{"compound": "Ti4Ga2CN", "space_group": "P-3m1", "system": "Pb-for-Ti substitution (PbTi) (next to 3 C), 1 of 16 replaced", "method": "DFT-r2SCAN", "lattice constant a [Å]": 3.057, "lattice constant c [Å]": 13.44, "mean distance from the doped site to its 3 nearest neighbours [Å]": 2.521, "change in volume per atom [%]": 2.655}
{"compound": "PtIn2", "space_group": "Fm-3m", "system": "Hg-for-In substitution (HgIn), 1 of 16 replaced", "method": "r²SCAN+SOC", "substitution energy [eV]": 0.77}
{"compound": "Pt2PdSi4", "space_group": "R-3m", "system": "Ir substituting for Pt, 1 in 8", "method": "r²SCAN+SOC", "density of states within about 0.4 eV of the Fermi level [states/eV per atom]": 0.304}
{"compound": "Hg2Zn2S3Se", "space_group": "Cm", "method": "DFT-HSE06", "shortest distance between two atoms [Å]": 2.330}
{"compound": "CeRuAsO", "space_group": "P4/nmm", "method": "HISS", "magnetic moment [μB per atom]": 0.27}
{"compound": "TiTaNbMo6", "space_group": "Fmm2", "system": "(1 0 0) face, 9.1-Å-thick slab", "method": "DFT-r2SCAN", "remark": "doubtful", "density of states within about 0.2 eV of the Fermi level [states/eV per atom]": 0.896}
{"compound": "CaIn2Ir4Sn4", "system": "(001) surface slab, roughly 14 angstroms thick, using the ordered phase's crystallographic axes, outermost tin atoms replaced by germanium", "method": "HSE12", "work function [eV]": 5.00}
{"compound": "TaRh2", "space_group": "I41/amd", "system": "(0 0 1) face, 12.0-Å-thick slab", "method": "DFT-HSE06", "work function [eV]": 4.74}
{"compound": "Sc4S", "space_group": "R-3m", "system": "(10-11) surface, 11.7 Å film", "method": "DFT-r2SCAN", "work function [eV]": 2.84}
{"compound": "H4CuBO4Cl", "space_group": "P4/n", "method": "DFT-r2SCAN", "calculated widest gap near the Fermi level [eV]": 3.091, "calculated gap between filled and empty levels [eV]": 0.913}
{"compound": "antiperovskite Ti3InN", "system": "Si-for-Ti substitution (SiTi), 1 of 24 replaced", "method": "r²SCAN+rVV10", "remark": "doubtful: the moment doesn't fit the electron count, so bands are partly filled on this k-mesh", "net spin moment of the cell [μB]": 7.261, "largest spin moment on one atom [μB]": 0.482}
{"compound": "TaTi2O6", "space_group": "P42/mnm", "method": "PBEsol+SOC", "density of states within about 0.4 eV of the Fermi level [states/eV per atom]": 0.468, "largest spin moment on one atom [μB]": 0.386, "largest orbital moment on one atom, in size [μB]": 0.023}